DFT results

crystal; space group; system; theory; result
monoclinic Ca4Y4Mn2Fe3Zr3O24; Cc; -; r²SCAN; "mass per unit volume 5.12 g/cm3; decomposition energy (negative if stable) 36 meV atom⁻¹; cohesive energy Ec 6.34 eV/atom"
monoclinic CoFeVO5; C2/c; -; r2SCAN+U; ΔHf -1.88 eV/atom
orthorhombic KMnC4Sb (001) surface; Immm; -; r²SCAN; surface energy σ 0.10 J m⁻²
triclinic RhBi2; P-1; -; PBEsol+DMFT at 600 K with a fixed double counting; spectral weight on magnetic ions normalised to the total at the poorer edge of the DMFT energy gap, assigned 0 if there is no gap or a broad band sets it 0.00 %
trigonal Ti2Nb8Te3Se13; P3m1; double counting: fixed, kelvin: 600; PBEsol+DMFT at 600 K with a fixed double counting; spectral weight on magnetic ions normalised to the total at the poorer edge of the DMFT energy gap, assigned 0 if there is no gap or a broad band sets it 0.00 %
monoclinic NiZrF7; Cc; -; r2SCAN+U+rVV10; ΔHf -2.91 eV/atom
rhombohedral CoIr; R-3m; -; r²SCAN; "max. atomic moment 2.01 Bohr magnetons; magnetisation μ0M 0.00 T; absolute spin polarisation at the Fermi level 0.00 %; magnetic energy difference ΔE = E_other − EFM (lowest-energy other order) -12.4 meV per magnetic atom"
monoclinic Mg4SnB2; Cm; -; r²SCAN; ΔHf -0.14 eV/atom